Calculated properties

compound, space group, system, method, remark, result
gas-phase oxidative addition CoCp(CO) + HBr → CoHCpBr(CO), -, -, CCSD(T)//ωB97X-D3(BJ), "the same calculation in ωB97M-V missed its lab check on transition metals' reaction enthalpies; a species has a lower, rearranged form", reaction enthalpy at 298 K -129.0 kJ/mol
HF2⁻-mediated Si–O bond scission in aqueous SiF3-OZr(OH)3 (a molecular model of zirconium silicate), -, "3 further explicit waters, etchant at 1 mol/L, associative path", ωB97M-V/C-PCM//B3LYP-D4, "this method missed its lab check; includes the metal's uptake of water; the metal may hold too few waters; forms with a further bridge, which can be much lower, were left out", "Gibbs energy of the reactant complex relative to the separated reactants (25 °C) -54.1 kJ/mol; Gibbs energy of the first transition state relative to the separated reactants (Si-F forms, 25 °C) -56.6 kJ/mol; Gibbs energy of the first intermediate relative to the separated reactants (adduct, 25 °C) -88.6 kJ/mol; Gibbs energy of the second transition state relative to the separated reactants (H transfer, 25 °C) -60.2 kJ/mol; Gibbs energy of the second intermediate relative to the separated reactants (adduct, 25 °C) -68.9 kJ/mol; Gibbs energy of the third transition state relative to the separated reactants (Si-F forms, 25 °C) -46.4 kJ/mol"
low-density a-InGaZnO4 (ρ = 5.24 g/cm³), -, "In atom (bonded to 5 O; 3.69 Å from the defect) at interstitial H (charge +1; as a hydroxyl; nearest metals Ga at 2.4 Å, Ga at 2.6 Å, In at 2.8 Å, In at 3.1 Å and Zn at 3.3 Å)", LAK on r²SCAN geometries, "such values missed their lab check, which had only other elements; a learned potential made the glass; includes a lasting rearrangement of the glass", quadrupole coupling C_Q of ¹¹⁵In -234 MHz
rutile germanium(IV) oxide, -, "As-F pair (As_Ge–F_O), charge +1, spin 1/2, about Cs symmetry, nucleus: F with 2 Ge at 1.92 to 1.98 Å, part of the defect, 2.25 Å from the atom with the most spin", HSE06, this charge is never the stable one, net spin on the atom (in its Voronoi cell) 0.064 electrons; net s spin on the atom (in its PAW sphere) 0.005 electrons; net p spin on the atom (in its PAW sphere) 0.039 electrons
Cl-passivated Ge(001)-(2×1), -, "reaction SiH2(g) + Cl* → SiH2Cl* (insertion in a surface bond) at a surface Ge atom, 2.56 nm² cell", r²SCAN+rVV10, not checked against measurements; a barrierless path may exist; a lower path may exist; a structure isn't fully relaxed; other bonds change too, transition-state energy (relative to the separated reactants) -1.00 eV
cubic magnesium zinc selenide MgZn3Se4, P-43m, "H atom occupying a Se lattice site (H_Se), an ordered alloy", G₀W₀@r²SCAN + r²SCAN relaxation energies, the host's gap may be too narrow; not converged with the cell's size; not checked against measurements, transition level above valence band (+1/-1) 2.48 eV
non-crystalline In–Ga–Zn oxide with [In]:[Ga]:[Zn] = 5:1:6, -, "O atom (bonded to 2 In and 2 Zn at 2.00 to 2.52 Å), defect-free, quenched sample 6", r2SCAN, such values missed their lab check; a learned potential made the glass, quadrupole coupling C_Q of ¹⁷O 6.41 MHz; field-gradient asymmetry η 0.06
"strontium-substituted HfO2 in the ferroelectric o-phase (Pca21) with a cation doping level of 6.25%, a compensating vacancy concentration of 3.12% of O sites and sequential dopant filling of adjacent (001) cation layers", -, "stress-free, Hf30Sr2O62 cell, uniform polarization reversal with the polar and spacer layers swapping roles", r²SCAN+rVV10, not checked against measurements, "switching barrier 97.9 meV per formula unit; energy of the reversed state relative to the start, with the dopants left in place 59.2 meV per formula unit; spontaneous polarization (half the charge switched along c) 46.6 μC/cm²"
beta-trisilicon tetranitride, -, "P-Ti pair (P_Si–Ti_Si), charge 0, spin 1/2, about C1 symmetry, nucleus: Ti with 4 N at 1.91 to 1.98 Å, part of the defect and with the most spin", HSE06, not checked against measurements, quadrupole coupling eQVzz/h of ⁴⁷Ti 34.6 MHz; field-gradient asymmetry η 0.55
hafnon (hafnium(IV) silicate), -, "Ti atom occupying a Hf lattice site (Ti_Hf), charge -2, spin 1, about Cs symmetry, nucleus: Si with 4 O at 1.60 to 1.64 Å, 3.66 Å from the atom with the most spin, mean of 2 alike", PBEsol on HSE06 geometries, -, net spin on the atom (in its Voronoi cell) 0.005 electrons
pristine Mo(110) after an uptake of 7.2 H atoms nm⁻², -, "recoil ejection of Mo from the surface, kick along the outward normal to the Mo atom, which has 10 Mo-Mo and 2 Mo-H bonds to the surface and lies 1.11 Å below the highest atom, 0.84 nm² cell at 0 K, one trajectory after a recoil of 8.211 eV", r²SCAN molecular dynamics, -, kinetic energy of the Mo along the normal (at 13.99 fs) 7.13 eV; kinetic energy of the Mo along the normal (at 27.19 fs) 6.04 eV; kinetic energy of the Mo along the normal (at 42.59 fs) 4.81 eV; kinetic energy of the Mo along the normal (at 60.19 fs) 3.52 eV; kinetic energy of the Mo along the normal (at 79.99 fs) 2.35 eV; kinetic energy of the Mo along the normal (at 106.39 fs) 1.45 eV
gallium mononitride, -, "B-Be pair (B_Ga–Be_Ga), net spin 1 μB at charge 0 and 0 μB at charge -1", r2SCAN, the pair isn't bound at some charges, mass-weighted displacement ΔQ between the charge states (0/-1) 2.57 amu^½ Å; largest displacement of an atom between the charge states (0/-1) 0.46 Å